Computed values

| crystal | symmetry | method | compression modulus [GPa] |
|---|---|---|---|
| Zn2AuIrGe2 | #160 | PET-OMat-S (machine-learned potential) | 95 |